First-principles data

- isolated Ti⁰–Tc⁰ atom pair, lowest potential curve found, separated-atom asymptote set to zero: scalar-relativistic LDA (remark: not checked against measurements) interatomic potential energy U(r) at r = 1.2 Å 26.43 eV, interatomic potential energy U(r) at r = 1.3 Å 11.10 eV, interatomic potential energy U(r) at r = 1.4 Å 1.975 eV, interatomic potential energy U(r) at r = 1.5 Å -3.141 eV, interatomic potential energy U(r) at r = 1.6 Å -5.715 eV, interatomic potential energy U(r) at r = 1.8 Å -6.873 eV
- isolated La⁰–W⁰ atom pair, lowest potential curve found, separated-atom asymptote set to zero: scalar-relativistic CCSD(T) (remark: not checked against measurements) interatomic potential energy U(r) at r = 0.4 Å 8759.1 eV, interatomic potential energy U(r) at r = 0.7 Å 1368.2 eV, interatomic potential energy U(r) at r = 0.8 Å 810.1 eV
- isolated Kr⁰–I⁰ atom pair, lowest potential curve found, separated-atom asymptote set to zero: scalar-relativistic r2SCAN (remark: not checked against measurements) interatomic potential energy U(r) at r = 0.3 Å 11135.7 eV, interatomic potential energy U(r) at r = 0.35 Å 7618.1 eV, interatomic potential energy U(r) at r = 0.4 Å 5279.1 eV, interatomic potential energy U(r) at r = 0.45 Å 3743.2 eV, interatomic potential energy U(r) at r = 0.5 Å 2749.5 eV, interatomic potential energy U(r) at r = 0.6 Å 1596.3 eV
- isolated H⁰–Kr⁰ atom pair, lowest potential curve found, separated-atom asymptote set to zero: scalar-relativistic Hartree-Fock (remark: not checked against measurements) interatomic potential energy U(r) at r = 2 Å 0.775 eV, interatomic potential energy U(r) at r = 2.2 Å 0.462 eV, interatomic potential energy U(r) at r = 2.4 Å 0.271 eV, interatomic potential energy U(r) at r = 2.6 Å 0.156 eV